YScTa2O8 [C2], +4.5% shear strain between [100] and [010] by PBE (remark: doubtful) → harmonic mean of the directional hole effective masses 2.165 mₑ
orthorhombic MoTe8W3 [No. 44] by r2SCAN (remark: doubtful) → harmonic mean of the directional hole effective masses 0.514 mₑ
beta-InSe [No. 194], -4.5% biaxial (0001) strain at constant perpendicular cell length by LDA → harmonic mean of the directional hole effective masses 0.340 mₑ, energy relative to the unstrained structure 36.94 meV/atom, average in-plane stress (tensile positive) -5.161 GPa; vs experiment: unstrained InSe (hexagonal): hole mass = 0.5 m_e (in the basal plane)
tetragonal Ge3Si2Sn [No. 119] by LDA (remark: doubtful: the gap is so narrow that the bands may be inverted) → harmonic mean of the directional hole effective masses 0.110 mₑ
In7AlP2As6 [Pm], at 4 GPa by PBE (remark: doubtful: the gap is so narrow that the bands may be inverted) → harmonic mean of the directional hole effective masses 0.053 mₑ
tetragonal perovskite BaO3Ti, +1% strain applied along the [100] axis by r2SCAN (remark: doubtful) → harmonic mean of the directional hole effective masses 1.226 mₑ
hexagonal As2BeTeY2 [No. 187] by PW91 → harmonic mean of the directional hole effective masses 0.301 mₑ
monoclinic KLaS4Si [No. 11] by r2SCAN (remark: doubtful) → harmonic mean of the directional hole effective masses 0.714 mₑ
cubic AuCl6K2Sb [No. 225] by LAK → harmonic mean of the directional hole effective masses 0.302 mₑ
monoclinic BGaIn2N4 [No. 6] by PBE → harmonic mean of the directional hole effective masses 0.222 mₑ
tetragonal O6PbSrZr2 [No. 121], +1% strain applied along the [100] axis by PBEsol (remark: doubtful) → harmonic mean of the directional hole effective masses 1.652 mₑ
trigonal Ca3O2Se [No. 164] by PBEsol → harmonic mean of the directional hole effective masses 0.516 mₑ, shear modulus (VRH average) 53.33 GPa, E_Hill 131.9 GPa, c11 147.3 GPa, c12 54.10 GPa
Cu2InScO4 [P2/m] by PBE+U → harmonic mean of the directional hole effective masses 2.886 mₑ
monoclinic Hf2S8TiZr [No. 10], under +3.38% shear between [010] and [001] by PBE+D3(BJ) → harmonic mean of the directional hole effective masses 0.532 mₑ, energy relative to the unstrained structure 1.003 meV/atom, τ 0.472 GPa
tetragonal GaO6Sr2Ta [No. 87], under biaxial strain of +0.5% in the (001) plane by PBE (remark: doubtful) → harmonic mean of the directional hole effective masses 1.536 mₑ
orthorhombic BaHfO6SrZr [No. 47], +0.5% strain applied along the [001] axis by LDA (remark: doubtful) → harmonic mean of the directional hole effective masses 1.197 mₑ